Calculated properties

According to HSE06, Rb3YV2O8 (P-3m1) has a calculated minimum direct band gap of 5.10 eV.
According to HSE06, As1 La3 O6 (Cmc2_1, no. 36) has a calculated minimum direct band gap of 4.45 eV.